Calculated properties

decomposition of chemisorbed or physisorbed CH3CCHCCH to surface-bound CH2CCHCCH and H on Co/Si-terminated CoSi(100)
functional: rev-vdW-DF2
breaking C-H bond distance at the TS: 1.84 Å
magnitude of the imaginary frequency at the transition state in the rigid-slab approximation: 519 cm-1
q_Bader(ads) at the TS: -1.92 e
ZPE(TS) − ZPE(reactant state): -0.14 eV

surface reaction CH3CH2CH2CH3* → CH3CH2CH2CH2* + H* on the Al-terminated γ-TiAl(110) surface
functional: rev-vdW-DF2
breaking C-H bond distance at the TS: 1.56 Å
magnitude of the imaginary frequency at the transition state in the rigid-slab approximation: 1340 cm-1
q_Bader(ads) at the TS: -0.76 e
ZPE(TS) − ZPE(reactant state): -0.18 eV

reaction of adsorbed cyclo[C(C(CH)(CH3))CHCHC(CH3)(O)CHCH] with adsorbed O to adsorbed cyclo[C(C(CH)(CH3))CCHC(CH3)(O)CHCH] and OH on Ru(10-11)
functional: rev-vdW-DF2
breaking C-H bond distance at the TS: 1.51 Å
d(H–O) at the transition state for the incipient bond: 1.22 Å
magnitude of the imaginary frequency at the transition state in the rigid-slab approximation: 1521 cm-1
q_Bader(ads) at the TS: -2.02 e
ZPE(TS) − ZPE(reactant state): -0.14 eV

reaction Ir(MeCp)(chd)* → Ir(cyclo[CH2CHCHCHCHCH])(MeCp)* + H* on Ir(111) precovered with 5.0 O per nm², 1.61 nm² cell, chd: 1,3-cyclohexadiene
functional: rev-vdW-DF2
breaking C-H bond distance at the TS: 1.49 Å
magnitude of the imaginary frequency at the transition state in the rigid-slab approximation: 483 cm-1
q_Bader(ads) at the TS: 0.64 e
ZPE(TS) − ZPE(reactant state): -0.07 eV